compound	space group	case	theory	remark	result
(010)-oriented BiAlTe3 surface	P21/m, monoclinic	4.1 Å thick	HSE	doubtful: it includes the strain energy of another functional's geometry	E_surf 0.1 J m⁻²
(11-20)-oriented ordered Ga0.5Al0.5As0.5Sb0.5 surface	R3m, rhombohedral	6.3 Å thick	LDA	-	computed bandgap energy 0.2 eV
(010)-oriented AgCuSnTe3 surface	P21/m, monoclinic	4.3 Å thick	GGA-PBEsol	-	E_surf 0.3 J m⁻²
(110)-oriented TiTa2NbC4 surface	P4mm, tetragonal	11.0 Å thick	r²SCAN	-	N(E) within ~0.2 eV of EF 0.351 states/eV per atom